Calculated properties

| crystal | symmetry | system | functional | result |
|---|---|---|---|---|
| Co3(BO3)2 | Pnnm | - | r2SCAN+U | first-step weight loss due to O₂ release 9.1 % |
| B₂CuLi₃Pd₁₂ | #8 | - | DFT-r2SCAN | mass density 9.13 g/cc; cohesion energy 4.22 eV per atom; total density of states (TDOS) at E_F 0.436 per eV per atom |
| FeO₃Rh | #33 | - | r2SCAN+U, by a search for non-collinear orders | net magnetic moment (non-collinear calculation) 0.00 μB per formula unit |
| Co₉Ti₂W | #164 | - | DFT-r2SCAN | magnetic moment per atom 0.5 Bohr magnetons per atom |
| IrRuSn₆ | #85 | - | DFT-PBEsol | cell volume per atom 22 Å³/atom |
| La4CuP4O | Cm | - | r2SCAN+rVV10 | cell volume per atom 23 Å³/atom |
| AgCdTeI | P3m1 | (10-13) surface | r2SCAN+rVV10 | surface formation energy 0.3 J m⁻² |
| H₆LaY₂ | #123 | - | DFT-r2SCAN | E_f -0.8 eV per atom |
| Ag₂As₄SiZn₃ | #121 | - | r2SCAN+rVV10 | mass density 6.06 g/cc; E_hull (compound itself excluded from the hull) 215 meV atom⁻¹; cohesion energy 2.82 eV per atom; total density of states (TDOS) at E_F 0.03 per eV per atom |
| B20 chromium monosilicide(110) surface | - | - | DFT-r2SCAN | surface formation energy 2.0 J m⁻² |
| SnGeSi2 | P-1 | - | DFT-r2SCAN | cell volume per atom 24 Å³/atom |
| Th2COTe | I-4m2 | - | DFT-HSE06 | theoretical direct band gap 1.81 eV |
| F₇Fe₃O | #10 | - | r2SCAN+U | E_f -2.5 eV per atom |
| Ba₅O₁₃Ru₂Sc₂ | #63 | - | DFT-r2SCAN | G-modulus 78 GPa; modulus of elasticity 197 GPa |
| Fe₅Mn₂ | #2 | - | DFT-r2SCAN | magnetic moment per atom 1.8 Bohr magnetons per atom |
| InAl2TiO6 | P-1 | - | r2SCAN+U | magnetic moment per atom 0.0 Bohr magnetons per atom |
| BaIr2O6 | P4/m | - | DFT-r2SCAN | magnetic moment per atom 0.0 Bohr magnetons per atom |
| Br₂C₂Ge | #164 | - | r2SCAN+D4 | theoretical band-gap energy 0.0 eV |
| K2Cu3Ni2F15 | R-3m | - | r2SCAN+U | mass density 3.90 g/cc; E_hull (compound itself excluded from the hull) 26 meV atom⁻¹ |
| MnFeF6 | P21/c | - | r2SCAN+U | cell volume per atom 13 Å³/atom |
| BrF₅ (bromine pentafluoride) | #36 | - | r2SCAN+rVV10 | E_f -1.0 eV per atom |
| CoO₇SeW | #8 | - | r2SCAN+U+rVV10 | theoretical direct band gap 3.09 eV |
| MgCoTe3 | P21 | - | r2SCAN+rVV10 | cell volume per atom 27 Å³/atom |
| SnGeS3 | C2/m | (001) surface | r2SCAN+rVV10 | surface formation energy 0.1 J m⁻² |